At the PBEsol level, a neutral Ga-on-In antisite (site 5 of 5) in In5GaAs5Sb (space group P3m1) (48-atom cell) shows an average outward relaxation of the first-neighbor shell around the defect of -0.127 Å and a largest displacement of a host atom of 0.145 Å.